Computed values

We ran rev-vdW-DF2 on Pd2Se3S in Pc, No. 7 (under an applied pressure of 1 GPa) and found that its longest distance from S to its first shell of neighbours is 2.387 Å and its change in volume is -2.810 %.

When MnFeP2S6 in C2, No. 5 (under uniaxial strain of +2.25% in the [010] direction) is calculated with rev-vdW-DF2, the longest distance from S to its first shell of neighbours is 2.061 Å and the mean transverse strain is -0.456 %.

When Sn2Ge2SSe3 in Pm, No. 6 ((001) plane strained biaxially by +2.4%) is calculated with rev-vdW-DF2, the longest distance from S to its first shell of neighbours is 2.552 Å and the strain normal to the (001) plane is -1.353 %.

We ran DFT-PBE on PbHg4S5 in Imm2, No. 44 ((100) plane strained biaxially by +1%) and found that its longest distance from S to its first shell of neighbours is 2.918 Å and its strain normal to the (100) plane is -1.020 %.

We ran DFT-r2SCAN on Cd2ZnSSe2 in Cm, No. 8 ((100) plane strained biaxially by +2%) and found that its longest distance from S to its first shell of neighbours is 2.590 Å and its strain normal to the (100) plane is -2.320 %.

When Mo4S5Se3 in Cm, No. 8 ((100) plane strained biaxially by -1.2%) is calculated with PBE+D3(BJ), the longest distance from S to its first shell of neighbours is 2.399 Å and the strain normal to the (100) plane is 0.452 %.

When W3MoS4Se4 in Cm, No. 8 ((100) plane strained biaxially by -0.8%) is calculated with PBE+D3(BJ), the longest distance from S to its first shell of neighbours is 2.402 Å and the strain normal to the (100) plane is 0.301 %.

When Ta4S3Se5 in Pm, No. 6 ((001) plane strained biaxially by -1%) is calculated with PBE+D3(BJ), the longest distance from S to its first shell of neighbours is 2.469 Å and the strain normal to the (001) plane is 0.277 %.

We ran DFT-PBEsol on BaPbN2C2S2Cl2 in Pm, No. 6 (under uniaxial strain of -0.8% in the [010] direction) and found that its longest distance from S to its first shell of neighbours is 1.627 Å and its mean transverse strain is 0.333 %.

When Hg2SSe in Cm, No. 8 ((010) plane strained biaxially by +1.6%) is calculated with DFT-PBEsol, the longest distance from S to its first shell of neighbours is 2.597 Å and the strain normal to the (010) plane is -1.788 %.

When NbW3S8 in Pmm2, No. 25 ((010) plane strained biaxially by +3.6%) is calculated with r2SCAN+D3(BJ), the longest distance from S to its first shell of neighbours is 2.491 Å and the strain normal to the (010) plane is -1.038 %.

We ran PBE+D3(BJ) on GeSn3S5Se3 in Pm, No. 6 ((001) plane strained biaxially by -0.8%) and found that its longest distance from S to its first shell of neighbours is 2.596 Å and its strain normal to the (001) plane is 0.754 %.

When SnCdSSe in Pm, No. 6 ((001) plane strained biaxially by -1.5%) is calculated with rev-vdW-DF2, the longest distance from S to its first shell of neighbours is 3.144 Å and the strain normal to the (001) plane is 0.718 %.

When Cs4Ge3S3 in Fmm2, No. 42 (under an applied pressure of 0.5 GPa) is calculated with DFT-r2SCAN, the longest distance from S to its first shell of neighbours is 2.507 Å and the change in volume is -2.900 %.

When Pt3S2Se4 in C2/m, No. 12 ((001) plane strained biaxially by -1.6%) is calculated with PBE+D3(BJ), the longest distance from S to its first shell of neighbours is 2.400 Å and the strain normal to the (001) plane is 2.998 %.

When LiFeS2 in C2/m (-1.5% biaxial strain in the (001) plane) is calculated with DFT-PBEsol, the longest distance from S to its first shell of neighbours is 2.528 Å and the strain normal to the (001) plane is 1.382 %.

We ran rev-vdW-DF2 on WMo3S4Se4 in Pm (+2% biaxial strain in the (001) plane) and found that its longest distance from S to its first shell of neighbours is 2.440 Å and its strain normal to the (001) plane is -0.880 %.

When Ge2SSe in Pmn21, No. 31 is calculated with rVV10, the longest distance from S to its first shell of neighbours is 2.519 Å.

We ran rev-vdW-DF2 on Pb8SSe7 in Amm2 (-1% uniaxial strain along [100]) and found that its longest distance from S to its first shell of neighbours is 3.164 Å and its mean transverse strain is 0.065 %.

We ran PBE+D3(BJ) on TaNb3S8 in P2/m, No. 10 ((001) plane strained biaxially by +1%) and found that its longest distance from S to its first shell of neighbours is 2.478 Å and its strain normal to the (001) plane is -0.387 %.

When Sn2SSe in Pmn21, No. 31 ((010) plane strained biaxially by +3%) is calculated with rev-vdW-DF2, the longest distance from S to its first shell of neighbours is 2.730 Å and the strain normal to the (010) plane is -1.696 %.

When Mg3Se2S in Cmc21 (+1% biaxial strain in the (010) plane) is calculated with DFT-PBEsol, the longest distance from S to its first shell of neighbours is 2.464 Å and the strain normal to the (010) plane is -1.111 %.

We ran DFT-r2SCAN on Zn5S3SeTe in Imm2, No. 44 ((001) plane strained biaxially by -1%) and found that its longest distance from S to its first shell of neighbours is 2.358 Å and its strain normal to the (001) plane is 1.194 %.

When Sr2RhO2S2 in Imm2, No. 44 (under uniaxial strain of -0.75% in the [001] direction) is calculated with DFT-PBE, the longest distance from S to its first shell of neighbours is 2.583 Å and the mean transverse strain is 0.194 %.

When Sr2SnS4 in Ama2, No. 40 (under uniaxial strain of +1% in the [100] direction) is calculated with DFT-r2SCAN, the longest distance from S to its first shell of neighbours is 2.425 Å and the mean transverse strain is -0.334 %.

When Cs2FeGaS4 in C2, No. 5 ((001) plane strained biaxially by +1.5%) is calculated with DFT (LDA), the longest distance from S to its first shell of neighbours is 2.268 Å and the strain normal to the (001) plane is -0.577 %.

We ran DFT-r2SCAN on In2TeS in Fmmm, No. 69 and found that its longest distance from S to its first shell of neighbours is 2.504 Å.

When TaVS5 in Pm (at 0.5 GPa) is calculated with DFT-PBE, the longest distance from S to its first shell of neighbours is 2.859 Å and the change in volume is -2.079 %.

We ran DFT-r2SCAN on CuTaS3 in Pnma, No. 62 ((001) plane strained biaxially by +1.5%) and found that its longest distance from S to its first shell of neighbours is 2.747 Å and its strain normal to the (001) plane is -1.208 %.

When CdZn5S6 in Cm, No. 8 ((100) plane strained biaxially by +1.6%) is calculated with DFT-PBE, the longest distance from S to its first shell of neighbours is 2.557 Å and the strain normal to the (100) plane is -1.304 %.

We ran DFT-PBE on NaLi2Bi3S6 in C2/m, No. 12 ((010) plane strained biaxially by -1.5%) and found that its longest distance from S to its first shell of neighbours is 2.878 Å and its strain normal to the (010) plane is 0.893 %.

We ran PBE+D3(BJ) on Sn2S3Se in Pmc21 and found that its longest distance from S to its first shell of neighbours is 2.606 Å.